DFT results

one argon atom on suspended monolayer 1H-MoS₂ with a single top-side sulfur vacancy, in its physisorption well on the upper side by r²SCAN+rVV10 -> height above the sheet's mid-plane 4.04 Å, in-plane distance from the defect centre 0.03 angstrom, Bader charge q on the Ar atom -0.01 e, distance d(Ar–S) from the guest Ar to the sheet's closest S 3.90 angstrom, distance d(Ar–Mo) from the guest Ar to the sheet's closest Mo 4.40 angstrom, maximum displacement magnitude u_max among sheet atoms 0.00 angstrom